Q: What does HSE06 ΔSCF on r2SCAN+rVV10 geometries give for a C atom (bonded to H, 2 C and Ti; one of 5 alike) of gaseous (cyclopentadienyl)tris(dimethylamido)titanium (TiCp(NMe2)3) (molecule in vacuo)?
A: The vacuum-referenced C 1s core-level binding energy calibrated against one experimental peak is 289.86 eV and the C 1s BE shift from C with 4 bonded H neighbors in CH₄ vapor is -0.98 eV.

Task: estimate the r2SCAN meta-GGA result for Clᵢ migration in Al₂Cu in I4/mcm (at the highest saddle for diffusion along [001], Cl next to 2 Al, host Al displaced off the lattice sites) (remark: rough, from a coarse k-mesh).
Answer: trace of the relaxation volume tensor 27.9 Å3

Task: estimate the r2SCAN+rVV10 result for the reaction MoF6 → MoF5* + F* on bare Pt(111) surface (simulation cell cross-section 1.07 nm²) (remark: this method missed its lab check on barriers; a higher saddle may lie on the way; its electronic state is in doubt).
Answer: energy of the transition state with respect to the separated reactants 0.24 eV

Task: estimate the PBEsol ΔSCF on r2SCAN geometries result for nitrogen at an interstitial site (Nᵢ) in alpha-quartz SiO₂ (charge -1, atom: Si with 3 O at 1.62 to 1.63 Å and 1 N at 1.70 Å, 1.7 Å from the defect) (remark: such values missed their lab check; the frozen core may make Si's shifts 10 to 20% too large).
Answer: binding-energy shift of the Si 2p photoemission peak from its position in the defect-free material -1.32 eV

Q: What does detailed balance with unit sticking on r2SCAN+rVV10//rev-vdW-DF2 give for MoO₂I₂ on the Si-terminated (110) surface of Mo₅Si₃ (remark: the same calculation in rev-vdW-DF2 missed its lab check on binding energies)?
A: The log10(kd/s⁻¹) for desorption at 200 °C is -20.5, the log10(kd/s⁻¹) for desorption at 300 °C is -13.8 and the log10(kd/s⁻¹) for desorption at 400 °C is -9.0.

Task: estimate the HSE06 on r2SCAN geometries result for a Ga atom (neighbours O at 1.82, 1.83, 1.84 and 1.88 Å; H at 2.08 Å; nearest metal Zn at 2.87 Å; 2.0 Å from the defect) at an O vacancy holding two H (charge +1; as two H on metals; the missing O was bonded to 2 Ga and 1 Zn; nearest metals Ga at 2.0 Å, Zn at 2.0 Å, Ga at 2.4 Å, Zn at 3.1 Å and Ga at 3.2 Å) in amorphous Ga-Zn oxide (Ga:Zn = 1:1) (remark: a learned potential made the glass; the structure isn't a minimum in HSE06; this method's Ga and In couplings were 30 to 70% too small in two measured radicals; the isotropic part lacks core polarization; this form is never the stable one in HSE06).
Answer: ⁶⁹Ga isotropic HFC constant -63.3 MHz, ⁶⁹Ga hyperfine tensor eigenvalue closest to zero -50.3 MHz, intermediate-magnitude principal value of the ⁶⁹Ga hyperfine tensor -67.4 MHz and largest-magnitude ⁶⁹Ga A-tensor principal component -72.1 MHz

Task: estimate the ωB97X-D3(BJ) result for gaseous BFBr2⁻ (doublet, anion of: dibromofluoroborane).
Answer: Hirshfeld atomic charge of B -0.10 e, Hirshfeld atomic charge of F -0.23 e, Hirshfeld partial charge on each bromine atom -0.33 e, Hirshfeld ρs(B) 0.67, Hirshfeld ρs(F) 0.07 and Hirshfeld ρs per Br atom 0.13

Task: estimate the HSE06 hybrid DFT result for Cl-for-Se substitution in suspended single-layer SnSe with puckered (phosphorene-like) structure (remark: the defect holds the carrier little better than the perfect sheet does; the same atoms are lower as another defect; such values missed their lab check).
Answer: (-2/-1) level relative to the valence band maximum 1.72 eV, (-2/-1) level's depth below the conduction band minimum -0.12 eV and vacuum-referenced (-1/-2) charge transition level -3.05 eV

Q: What does r2SCAN meta-GGA give for Al₀.₆₇Sc₀.₃₃N (wurtzite), Ga content 16.7% of cation sites ((0001) film, +2% biaxial strain, one Al₂₄Sc₁₆Ga₈N₄₈ SQS, single-domain) (remark: not checked against measurements)?
A: The C11 is 287 GPa, the C12 is 132 GPa, the C13 is 123 GPa, the C33 is 177 GPa and the C44 is 109 GPa.

Q: What does HSE06 ΔSCF on r2SCAN+rVV10 geometries give for an F atom (bonded to Si of the surface; accepting an H bond from O) of reacted NF3 (split into N (on Si) and 3 × F (on Si)) on Si(100)-2×1 surface saturated with H–Si–Si–OH dimers, all oriented the same way within a row (adsorbate coverage of 0.85 per nm²) (remark: not checked against measurements; other products may be lower)?
A: The F 1s core-electron binding energy shift (ΔCEBE) relative to F bound to N in an isolated NF₃ molecule is -5.54 eV.

Task: estimate the DFT-LDA result for planar-constrained hexagonal h-GaN with 25% of the cations replaced by Er (fully relaxed, single Ga₃₆Er₁₂N₄₈ SQS) (remark: not checked against measurements).
Answer: energy difference from the wurtzite phase, E − E_wurtzite 293.0 meV per formula unit

Q: What does r2SCAN+rVV10 give for the reaction Si-N + HF → Si-F + H-N of one molecule with one Si-N bond in amorphous Si2N2O (at one 1.73 Å bond picked for a low transition state, with the attacked Si bonded to 3 O and 1 N, and the leaving N to 3 Si at angles of 116° and 123° to the bond) (remark: barely checked against measurements; a learned potential made the glass; other bonds change too; probably about 0.2 eV too low, to judge by coupled cluster on molecules; the highest of 2 saddles; the attacked bond doesn't fully break)?
A: The barrier height ΔE‡ relative to the infinitely separated molecule and glass is 0.00 eV and the transition-state energy above the molecule's lowest state beside the bond is 0.33 eV.

Q: What does scalar-relativistic ωB97M-V give for a two-atom system of uncharged La and Os in free space (lowest potential curve found, separated-atom asymptote set to zero) (remark: not checked against measurements)?
A: The interaction energy ΔE_int at 0.4 Å is 8947.2 eV, the interaction energy ΔE_int at 0.45 Å is 6222.6 eV, the interaction energy ΔE_int at 0.5 Å is 4478.4 eV, the interaction energy ΔE_int at 0.6 Å is 2464.1 eV, the interaction energy ΔE_int at 0.7 Å is 1409.2 eV and the interaction energy ΔE_int at 0.8 Å is 837.3 eV.

Q: What does HSE06 on r2SCAN+rVV10 geometries give for an isolated slab with 6 metal-atom layers built from bulk ferroelectric Pca21 ZrO₂ in the (010) orientation (top and bottom surfaces each losing 2 O per 27 Å² cell and gaining 2 F per O lost, polar direction c) (remark: not checked against measurements)?
A: The parent bulk phase energy with the monoclinic (P21/c) bulk set to zero is 62.7 meV per cation.

Q: What does r2SCAN meta-GGA give for In_Ga at an a-type edge threading dislocation in GaN in P6₃mc (Burgers vector 1/3⟨11-20⟩, line along [0001], glide plane (1-100), core structure: 5/7 ring, one defect per 10.4 Å of line) (remark: not checked against measurements; the core itself may hold these carriers)?
A: The Fermi level above the bulk VBM at which the defect at the core changes between charge states 0 and -1 is 1.86 eV.

Task: estimate the CCSD(T)//ωB97X-D3(BJ) result for gaseous AlBr3(C2H4) (name: tribromo(ethylene)aluminium) (remark: not checked against measurements).
Answer: vertical ionization energy 10.40 eV, adiabatic ionization energy 9.76 eV, vertical electron affinity EA_v 0.13 eV, electron affinity (adiabatic) 1.96 eV and vertical detachment energy of the anion 3.16 eV

Task: estimate the ωB97M-V//ωB97X-D3(BJ) result for gaseous RuCpH⁺ (cation of: (cyclopentadienyl)hydridoruthenium).
Answer: multiplicity of the electronic ground state 2

Q: What does transition-state theory on r2SCAN+rVV10 give for the reaction [C2H5O]* + Hf(MeCp)2Me(OMe) → Me* + [C2H5O]Hf(MeCp)2(OMe) (Hf(MeCp)2Me(OMe) = methoxo(methyl)bis(methylcyclopentadienyl)hafnium) at a full inhibitor layer of ethanol (bound by EtOH → C2H5O* + ½ H2; 4.7 per nm²) on bare Cu(111) surface (lateral cell area 1.48 nm², under 10 Pa of gas) (remark: not checked against measurements; the separated products may be too high; with estimated vibrations)?
A: The Arrhenius activation energy for desorption of the gaseous product at 250 °C is 0.89 eV, the log10 of the frequency factor for desorption of the gaseous product in s⁻¹ at 250 °C is 18.9 and the lg(k_des/s⁻¹) for gaseous product desorption, T = 250 °C is 10.3.

Task: estimate the ωB97M-V/SMD//B3LYP-D4 result for the aqueous-phase reaction of HF, aided by H₃O⁺, with the silicon nitride model compound Si(NH₂)₃-NHSiH₃ to break the Si–N bond (microsolvated by 3 additional H2O, c(preassociated etchant) = 1 mol/L, associative path) (remark: this method missed its lab check).
Answer: free energy of adduct intermediate IM3 with respect to the isolated reactants at 25 °C -161.7 kJ mol⁻¹, Gibbs free energy of the fourth intermediate (adduct) relative to the separated reactants at 25 °C -111.4 kJ mol⁻¹, G_rel (TS5, H transfer, 25 °C, zero at separated reactants) -107.1 kJ mol⁻¹, relative free energy ΔG of the adduct IM5 at 25 °C (separated reactants taken as zero) -121.4 kJ mol⁻¹, free energy of the sixth transition state (Si-N bond breaking) relative to the isolated reactants at 25 °C -105.8 kJ mol⁻¹ and Gibbs energy ΔG of the post-reactive complex relative to the reactants at infinite separation (25 °C) -197.0 kJ mol⁻¹

Task: estimate the ωB97M-V//r2SCAN+rVV10 result for the reaction Sn(hfac)3* + F* → Sn vacancy + SnF(hfac)3(g) at a top Sn atom (originally bonded to 6 F) on SnF₄(001) surface (1.65 nm^2 surface supercell) (remark: not checked against measurements; a state may be metastable; crowded by its periodic images).
Answer: desorption energy of the etching product 2.45 eV

Task: estimate the ωB97X-D3(BJ) result for gaseous NCl2Br (name: bromodichloroamine).
Answer: zero-point vibrational energy 0.175 eV

Task: estimate the HSE06 on r2SCAN+rVV10 geometries result for wurtzite AlN with Y on 25% of the cation sites, with the dopants filling whole columns along c (stress-free, Al36Y12N48 cell, lowest unconstrained path found for polarization reversal in 48 formula units).
Answer: theoretical energy band gap (at the transition state) 3.9 eV

Q: What does detailed balance with unit sticking on optB88-vdW//rev-vdW-DF2 give for SiCl3N(CH3)2 adsorbed on Si-terminated C54-TiSi2(111) (remark: the same calculation in rev-vdW-DF2 missed its lab check on binding energies)?
A: The log10(kd/s⁻¹) for desorption at 200 °C is 9.8, the log10(kd/s⁻¹) for desorption at 300 °C is 11.1 and the log10(kd/s⁻¹) for desorption at 400 °C is 12.0.

Task: estimate the HSE06 on r2SCAN+rVV10 geometries result for 6L-WS₂ in the AbA-BcB-AbA-BcB-AbA-BcB configuration (anion positions in capital letters, lowest atomic plane first) (remark: not checked against measurements).
Answer: avg. ESP at layer 2 atoms minus avg. ESP at layer 1 atoms (bottom-up numbering) -41.0 mV, avg. ESP at layer 3 atoms minus avg. ESP at layer 2 atoms (bottom-up numbering) 48.9 mV, avg. ESP at layer 4 atoms minus avg. ESP at layer 3 atoms (bottom-up numbering) -48.8 mV, avg. ESP at layer 5 atoms minus avg. ESP at layer 4 atoms (bottom-up numbering) 48.4 mV and avg. ESP at layer 6 atoms minus avg. ESP at layer 5 atoms (bottom-up numbering) -54.0 mV

Task: estimate the r2SCAN+rVV10 result for TiO₂ in the rutile structure with Ti partially replaced by In and Sb (1 and 1, respectively, in 8 formula units) (minimum-energy configuration among those examined, no residual stress, sp. gr. Cm) (remark: not checked against measurements).
Answer: maximum displacement d_max of O from its ideal site 0.19 Å

Q: What does DD-PBE0 on HSE06 geometries give for arsenic incorporated on the oxygen sublattice (AsO) in monoclinic HfO₂ in P2₁/c (charge 0, spin 1/2, on the O site with 3 Hf at a mean 2.08 Å, about C1 symmetry, nucleus: O with 4 Hf at 2.16 to 2.24 Å, 2.79 Å from the atom with the most spin) (remark: this charge is never the stable one)?
A: The isotropic ¹⁷O HFCC is -42.6 MHz, the ¹⁷O dipolar hyperfine coupling T (A∥ = a_iso + 2T) is -10.1 MHz, the oxygen-17 quadrupole coupling constant (QCC) is -0.51 MHz and the Voronoi spin population of the atom is 0.078 electrons.

Q: What does rev-vdW-DF2//r2SCAN+rVV10 give for the reaction RuO4 → RuO3* + O* at a full inhibitor layer of trichloro(propyl)silane (bound by Si(nPr)Cl3 → SiC3H7Cl* + 2 Cl*; 1.3 per nm²) on bare Ru(0001) (1.57 nm² cell) (remark: not checked against measurements; from a constrained structure, not a true saddle; its electronic state is in doubt)?
A: The energy of the transition state with respect to the separated reactants is -4.37 eV and the shift of the transition-state energy by the inhibitor, inhibited less uninhibited surface, each at its best site is 0.17 eV.

Task: estimate the DFT (PBEsol) result for the band of the antisymmetric deformation of SiH3 bonded to Ge (2 modes per cell) at the reacting site before the step SiH3* → SiH* + H2(g) (at two bonded surface atoms (Ge-SiH3 and Ge-H)) on otherwise H-covered Ge(110) (1.4 nm² cell).
Answer: harmonic vibrational frequency (intensity-weighted average) 882 cm⁻¹

Q: What does PBE0-D3(BJ) give for the gas-phase reaction AlH2(OMe) → AlH + MeOH (remark: not checked against measurements)?
A: The single-step barrier height in enthalpy at 298 K is 280.2 kJ mol⁻¹ and the entropy of activation at 298 K and 1 bar (one step) is 8 J/(mol K).

Task: estimate the r2SCAN-D4//ωB97X-D3(BJ) result for the gas-phase dissociative electron attachment e⁻ + AsH2(SiMe3) → AsH2 + SiMe3⁻ (remark: not checked against measurements).
Answer: 0 K thermochemical limit for the reaction 2.12 eV

Q: What does PBE0-D3(BJ)//ωB97X-D3(BJ) give for the gas-phase dissociative electron attachment e⁻ + InCl2(dmae) → InCl(dmae) + Cl⁻ (dmae: 2-dimethylaminoethoxo) (remark: not checked against measurements)?
A: The 0 K thermochemical limit for the reaction is 0.46 eV.

Q: What does harmonic transition-state theory on optB88-vdW//rev-vdW-DF2 give for the decomposition of adsorbed CH₃C(C)(CH₂)NH₂ to adsorbed CH₃C(CH₂)NH₂ and adsorbed atomic carbon over the Mo/N-terminated (001) surface of β-Mo₂N (remark: the same calculation in rev-vdW-DF2 missed its lab check on barriers)?
A: The log10(kf/s⁻¹) at 200 °C is 5.9, the log10(kf/s⁻¹) at 300 °C is 7.2, the log10(kf/s⁻¹) at 400 °C is 8.2 and the log10 of the backward rate constant in site⁻¹ s⁻¹ at 300 °C and unit coverages is 2.2.